Within r2SCAN+SOC, InZnRhZr (F-43m) is found to have a DOS near EF (about ±0.2 eV) of 0.406 states/eV per atom and an avg. Fermi velocity vF of 2.821 10⁵ m/s.
Cu2Ni2Ru (R-3m) was studied in r²SCAN, where its DOS near EF (about ±0.2 eV) equals 0.808 states/eV per atom.